Simulation summary

low-density a-InGaZnO4 (ρ = 5.24 g/cm³), In atom (neighbours O at 2.12, 2.25, 2.26 and 2.38 Å; nearest metal Zn at 2.96 Å; 2.42 Å from the defect) with the most spin in its sphere at an O vacancy holding one H (charge 0; as H on metal; the missing O was bonded to 2 In and 2 Zn; nearest metals In at 2.1 Å, Zn at 2.4 Å, In at 2.4 Å, Zn at 2.6 Å and Ga at 4.1 Å); r2SCAN meta-GGA (remark: not checked against measurements; a learned potential made the glass; this method's Ga and In couplings were 30 to 70% too small in two measured radicals; the isotropic part lacks core polarization; this form is never the stable one in HSE06); isotropic ¹¹⁵In hyperfine coupling: 5323 MHz; principal ¹¹⁵In hyperfine value (smallest in size): 5248 MHz; principal ¹¹⁵In hyperfine value (middle in size): 5253 MHz; principal ¹¹⁵In hyperfine value (largest in size): 5468 MHz